Task: estimate the SCAN result for a (110)-oriented surface of cubic CsKSiH₆ (F4̄3m) (11.4 Å thick film).
Answer: IP 4.43 eV

Q: What does AM05 give for a (001)-oriented surface of orthorhombic Sr₃SiO (Pnma) (7.0 Å thick film)?
A: The IP is 0.71 eV.

Q: What does DFT-LDA give for a (010)-oriented surface of monoclinic Ca₂FeReO₆ (P2₁/c) (11.1 Å thick film) (remark: doubtful)?
A: The IP is 4.41 eV.

Task: estimate the r2SCAN meta-GGA result for a (110)-oriented surface of tetragonal SrH₄N₂ (I4₁/amd) (9.6 Å thick film).
Answer: IP 4.37 eV

Q: What does HSE06 hybrid DFT give for the (11-20) surface of MgHgI2 (R-3m) (10.2 Å film)?
A: The IP is 6.08 eV.

Task: estimate the r2SCAN+rVV10 result for the (110) surface of SrFeO2Cl (C2/m) (10.8 Å film) (remark: not the ground state).
Answer: IP 4.52 eV

Task: estimate the DFT (PBEsol) result for a sheet of Bi2SbGaTe6 (Pm) (1 layer).
Answer: IP 5.06 eV

Q: What does DFT-LDA give for the (100) surface of KHI2 (I4/mcm) (7.9 Å film)?
A: The IP is 6.46 eV.